Crystal  Space group  System  Theory  Remark  Result
ordered Mg<sub>0.25</sub>Zn<sub>0.75</sub>Rh  R-3m  neutral Rh antisite on the Mg site (Rh<sub>Mg</sub>), simulation box of 32 atoms  DFT-r2SCAN  doubtful: the result may have an error that comes from the set-up or the analysis  mean outward shift of the defect site's first shell of neighbours -0.014 Å
CdZr  P4/nmm  -  PET-OMAD-S (machine-learned potential)  -  energy of formation -0.15 eV per atom
TaIr  I41/amd  -  vdW-DF-cx  -  density of states within about 0.4 eV of the Fermi level 0.600 states/eV per atom
Cd7HgS7Se  R3m  neutral S vacancy (site 1 of 7), 48-atom cell, from the pure elements  PET-MAD-S 1.6 (machine-learned potential)  -  defect formation energy 3.06 eV
PtFeTa<sub>4</sub>  P4/mcc  -  SCAN+rVV10  doubtful: it includes the strain energy of another functional's geometry  energy of formation -0.34 eV per atom
Ga<sub>2</sub>Mg(110)  I4/mmm  d<sub>slab</sub> = 8.6 Å  DFT-HSE06  doubtful  work function 3.81 eV
Ir2Si  Pnma  (001) surface, 3.8 Å film  DFT-PBEsol  -  density of states within about 0.2 eV of the Fermi level 1.207 states/eV per atom
Ni<sub>8</sub>Sb  I4/mmm  neutral Ni vacancy (V<sub>Ni</sub>) (next to 10 Ni and 2 Sb), 27-atom simulation cell, Ni-rich chemical potentials  DFT-PBEsol  -  defect formation energy 1.04 eV